DFT results

Within r2SCAN+U, Cr3MoO8 (space group C2/m, no. 12) is found to have a V/N of 10.1 A^3/atom.
TiI2F2 (space group R3, no. 146) was studied in r2SCAN+D4, where its V/N equals 27.7 A^3/atom.
Within GGA-PBE, vanadium(III) oxyfluoride (space group P42/m, no. 84) is found to have a V/N of 11.1 A^3/atom.
Within GGA-PBEsol, CsRb2OCl (space group I4/mcm, no. 140) is found to have a V/N of 31.7 A^3/atom.